First-principles data

TASK run on Ca-Au compound Ca₅Au₂ [C2/c], (001)-oriented surface, 11.4-Å-thick slab finished: work function = 2.42 eV